Computed values

Within HSE06 + spin-orbit coupling, the InₓGa₁₋ₓAs (x = 0.375)–InAs heterointerface (substrate: In₀.₆₈₇₅Al₀.₃₁₂₅As(001)) is found to have a CBO (InAs − In₀.₃₇₅Ga₀.₆₂₅As) of -0.139 eV, a VBO (In₀.₃₇₅Ga₀.₆₂₅As − InAs) of 0.010 eV, a calculated energy gap of In₀.₃₇₅Ga₀.₆₂₅As of 0.447 eV and a calculated energy gap of InAs of 0.318 eV.
Within HSE06 + spin-orbit coupling, the AlAs₁₋ₓSbₓ (x = 0.9375)–InAs heterointerface (substrate: InAs(001)) is found to have a CBO (InAs − AlAs₀.₀₆₂₅Sb₀.₉₃₇₅) of -1.364 eV, a VBO (AlAs₀.₀₆₂₅Sb₀.₉₃₇₅ − InAs) of 0.199 eV, a calculated energy gap of AlAs₀.₀₆₂₅Sb₀.₉₃₇₅ of 1.465 eV and a calculated energy gap of InAs of 0.300 eV.
Within HSE06 + spin-orbit coupling, In0.25Ga0.75P/GaP0.8125Sb0.1875 on AlP0.875Sb0.125(001) is found to have a CBO (GaP₀.₈₁₂₅Sb₀.₁₈₇₅ − In₀.₂₅Ga₀.₇₅P) of -0.058 eV, a VBO (In₀.₂₅Ga₀.₇₅P − GaP₀.₈₁₂₅Sb₀.₁₈₇₅) of -0.454 eV, a calculated energy gap of In₀.₂₅Ga₀.₇₅P of 2.171 eV and a calculated energy gap of GaP₀.₈₁₂₅Sb₀.₁₈₇₅ of 1.659 eV.
Within HSE06 + spin-orbit coupling, In0.3125Ga0.6875As/ZnSe0.75Te0.25 on InP(110) (remark: this method failed a lab check: barrier for electrons) is found to have a CBO (ZnSe₀.₇₅Te₀.₂₅ − In₀.₃₁₂₅Ga₀.₆₈₇₅As) of 0.581 eV.
Within HSE06 + spin-orbit coupling, the Si₁₋ₓGeₓ (x = 0.9375)–Si₁₋ₓGeₓ (x = 0.375) heterointerface (substrate: Si₀.₂₅Ge₀.₇₅(001)) is found to have a CBO (Si₀.₆₂₅Ge₀.₃₇₅ − Si₀.₀₆₂₅Ge₀.₉₃₇₅) of -0.426 eV, a VBO (Si₀.₀₆₂₅Ge₀.₉₃₇₅ − Si₀.₆₂₅Ge₀.₃₇₅) of 0.413 eV, a calculated energy gap of Si₀.₀₆₂₅Ge₀.₉₃₇₅ of 0.778 eV and a calculated energy gap of Si₀.₆₂₅Ge₀.₃₇₅ of 0.765 eV.
Within HSE06 + spin-orbit coupling, the ZnTe–CdS₀.₄₃₇₅Se₀.₁₈₇₅Te₀.₃₇₅ heterointerface (substrate: ZnTe(001)) is found to have a CBO (CdS₀.₄₃₇₅Se₀.₁₈₇₅Te₀.₃₇₅ − ZnTe) of -1.170 eV, a VBO (ZnTe − CdS₀.₄₃₇₅Se₀.₁₈₇₅Te₀.₃₇₅) of 0.407 eV, a calculated energy gap of ZnTe of 1.989 eV and a calculated energy gap of CdS₀.₄₃₇₅Se₀.₁₈₇₅Te₀.₃₇₅ of 1.226 eV.
the In₀.₄₃₇₅Al₀.₁₈₇₅Ga₀.₃₇₅As–In₀.₅Al₀.₅As₀.₉₃₇₅Sb₀.₀₆₂₅ heterointerface (substrate: InP(001)) was studied in HSE06 + spin-orbit coupling, where its CBO (In₀.₅Al₀.₅As₀.₉₃₇₅Sb₀.₀₆₂₅ − In₀.₄₃₇₅Al₀.₁₈₇₅Ga₀.₃₇₅As) equals 0.277 eV, its VBO (In₀.₄₃₇₅Al₀.₁₈₇₅Ga₀.₃₇₅As − In₀.₅Al₀.₅As₀.₉₃₇₅Sb₀.₀₆₂₅) equals 0.072 eV, its calculated energy gap of In₀.₄₃₇₅Al₀.₁₈₇₅Ga₀.₃₇₅As equals 0.918 eV and its calculated energy gap of In₀.₅Al₀.₅As₀.₉₃₇₅Sb₀.₀₆₂₅ equals 1.267 eV.
the AlₓGa₁₋ₓAs (x = 0.8125)–GaAs₁₋ₓPₓ (x = 0.1875) heterointerface (substrate: GaAs(001)) was studied in HSE06 + spin-orbit coupling, where its CBO (GaAs₀.₈₁₂₅P₀.₁₈₇₅ − Al₀.₈₁₂₅Ga₀.₁₈₇₅As) equals -0.091 eV, its VBO (Al₀.₈₁₂₅Ga₀.₁₈₇₅As − GaAs₀.₈₁₂₅P₀.₁₈₇₅) equals -0.416 eV, its calculated energy gap of Al₀.₈₁₂₅Ga₀.₁₈₇₅As equals 1.967 eV and its calculated energy gap of GaAs₀.₈₁₂₅P₀.₁₈₇₅ equals 1.459 eV.
the In₀.₉₃₇₅Al₀.₀₆₂₅As₀.₁₂₅P₀.₅Sb₀.₃₇₅–GaSb heterointerface (substrate: GaSb(001)) was studied in HSE06 + spin-orbit coupling, where its CBO (GaSb − In₀.₉₃₇₅Al₀.₀₆₂₅As₀.₁₂₅P₀.₅Sb₀.₃₇₅) equals 0.421 eV, its VBO (In₀.₉₃₇₅Al₀.₀₆₂₅As₀.₁₂₅P₀.₅Sb₀.₃₇₅ − GaSb) equals -0.440 eV, its calculated energy gap of In₀.₉₃₇₅Al₀.₀₆₂₅As₀.₁₂₅P₀.₅Sb₀.₃₇₅ equals 0.608 eV and its calculated energy gap of GaSb equals 0.589 eV.
Within a dielectric-dependent hybrid + spin-orbit coupling, the SrₓCa₁₋ₓTiO₃ (x = 0.5)–KNbO₃ heterointerface (substrate: YScO₃(001)) (remark: this method failed a lab check: barrier for electrons) is found to have a CBO (KNbO₃ − Sr₀.₅Ca₀.₅TiO₃) of -0.789 eV.
the InₓAl₁₋ₓAs (x = 0.125)–Si₁₋ₓGeₓ (x = 0.875) heterointerface (substrate: Ge(110)) was studied in HSE06 + spin-orbit coupling (remark: this method failed a lab check: barrier for electrons), where its CBO (Si₀.₁₂₅Ge₀.₈₇₅ − In₀.₁₂₅Al₀.₈₇₅As) equals -0.061 eV.
Within a dielectric-dependent hybrid + spin-orbit coupling, the β-Al₀.₅In₀.₂₅Ga₁.₂₅O₃–β-(AlₓGa₁₋ₓ)₂O₃ (x = 0.125) heterointerface (substrate: β-Al₀.₅In₀.₂₅Ga₁.₂₅O₃(001)) is found to have a CBO (β-Al₀.₂₅Ga₁.₇₅O₃ − β-Al₀.₅In₀.₂₅Ga₁.₂₅O₃) of -0.020 eV, a calculated energy gap of β-Al₀.₅In₀.₂₅Ga₁.₂₅O₃ of 5.105 eV and a calculated energy gap of β-Al₀.₂₅Ga₁.₇₅O₃ of 5.149 eV.
the AlₓGa₁₋ₓN (x = 0.6875)–InₓGa₁₋ₓN (x = 0.125) heterointerface (substrate: GaN(0001)) was studied in HSE06 + spin-orbit coupling, where its CBO (In₀.₁₂₅Ga₀.₈₇₅N − Al₀.₆₈₇₅Ga₀.₃₁₂₅N) equals -1.170 eV, its calculated energy gap of Al₀.₆₈₇₅Ga₀.₃₁₂₅N equals 4.447 eV and its calculated energy gap of In₀.₁₂₅Ga₀.₈₇₅N equals 2.746 eV.
the AlAs–InₓAl₁₋ₓAs (x = 0.3125) heterointerface (substrate: GaAs(001)) was studied in HSE06 + spin-orbit coupling, where its CBO (In₀.₃₁₂₅Al₀.₆₈₇₅As − AlAs) equals 0.094 eV, its VBO (AlAs − In₀.₃₁₂₅Al₀.₆₈₇₅As) equals -0.312 eV, its calculated energy gap of AlAs equals 1.971 eV and its calculated energy gap of In₀.₃₁₂₅Al₀.₆₈₇₅As equals 1.754 eV.
the AlAs₁₋ₓPₓ (x = 0.875)–InₓGa₁₋ₓAs (x = 0.1875) heterointerface (substrate: GaAs(001)) was studied in HSE06 + spin-orbit coupling, where its CBO (In₀.₁₈₇₅Ga₀.₈₁₂₅As − AlAs₀.₁₂₅P₀.₈₇₅) equals 0.107 eV, its VBO (AlAs₀.₁₂₅P₀.₈₇₅ − In₀.₁₈₇₅Ga₀.₈₁₂₅As) equals -0.937 eV, its calculated energy gap of AlAs₀.₁₂₅P₀.₈₇₅ equals 1.864 eV and its calculated energy gap of In₀.₁₈₇₅Ga₀.₈₁₂₅As equals 1.035 eV.
the β-Al₀.₅In₀.₂₅Ga₁.₂₅O₃–β-(AlₓGa₁₋ₓ)₂O₃ (x = 0.625) heterointerface (substrate: β-Al₀.₂₅Ga₁.₇₅O₃(001)) was studied in a dielectric-dependent hybrid + spin-orbit coupling, where its CBO (β-Al₁.₂₅Ga₀.₇₅O₃ − β-Al₀.₅In₀.₂₅Ga₁.₂₅O₃) equals 0.915 eV, its calculated energy gap of β-Al₀.₅In₀.₂₅Ga₁.₂₅O₃ equals 5.204 eV and its calculated energy gap of β-Al₁.₂₅Ga₀.₇₅O₃ equals 6.407 eV.